Simulation summary

Within WC, Mg2Ni10As3P [C2] is found to have an electronic density of states near the Fermi level (within about 0.4 eV) of 0.629 states/eV per atom.
Hf8Ru3Ni [P4/mmm] was studied in BLYP, where its electronic density of states near the Fermi level (within about 0.4 eV) equals 0.928 states/eV per atom.